Computed values

Crystal, Case, Functional, Remark, Result
F-covered amorphous SiO₂ (4.1 F atoms/nm²), "ligand transfer F* + SiCl2(CH3)2 → Cl* + SiFCl(CH3)2, which hands Cl to a top Si atom (originally bonded to 3 O and 1 F), 1.45 nm² supercell", r2SCAN+rVV10, one patch of a glass that a learned potential made, "ZPE correction to E_a (from the adsorbed state) -0.02 eV; ΔZPE of the transition state relative to the separated reactants 0.01 eV; ZPE correction to E_ads before reaction 0.03 eV; zero-point energy correction to the reaction energy, from separated reactants to separated products -0.01 eV"
"bare silicon (001) wafer surface, 2×1 reconstructed", "reaction Si4H10(g) → Si2H5* + Si2H5* (dissociative adsorption; the two halves go to facing atoms of two dimer rows) at whichever two nearby dimer atoms give the lowest path (bare Si and bare Si), 2.36 nm² supercell", r2SCAN+rVV10, -, zero-point vibrational contribution to the activation energy out of the adsorbed precursor state 0.01 eV; ZPE(TS) − ZPE(separated reactants) -0.01 eV; ZPE(adsorbed state before reaction) − ZPE(separated reactants) -0.03 eV
otherwise H-covered Si(001)-(2×1) with SB steps (rebonded), "reaction CH3* + H* → CH4(g) (recombinative desorption) at the two atoms of the upper terrace's last dimer (Ge-CH3 and Ge-H), 4.73 nm² supercell", r2SCAN+rVV10, -, "zero-point correction to the activation barrier -0.10 eV; zero-point correction to ΔE_rxn, to the separated products 0.01 eV"
β-phase Si₃N₄ (0001) surface functionalized with NH₂ at 6.0 groups/nm² and NH at 6.0 groups/nm², "etch step (*N)2(*NH)SnF + HF(g) + H2O(g) → (*N)2SnF2···*NH2 + H2O(g) (HF adding across the Sn-N back bond (to *NH), with H2O as the proton's relay; Sn in place of the reacting Si atom), cell area 1.50 nm²", r2SCAN+rVV10, -, barrier ZPE correction (referenced to the adsorbed initial state) -0.12 eV; ΔZPE (separated reactants → TS) 0.07 eV; ΔZPE for co-adsorption of both molecules prior to reaction 0.19 eV; zero-point energy correction to the reaction energy from separated reactants to separated products 0.14 eV
"otherwise clean Ge(001)-2×1, strained by +1.5% in its plane", "reaction H* + H* → H2(g) (recombinative desorption) at the two atoms of one dimer (Ge-H and Ge-H), 2.64 nm² cell", r2SCAN+rVV10, -, "zero-point correction to the activation barrier -0.13 eV; zero-point correction to ΔE_rxn, to the separated products -0.13 eV"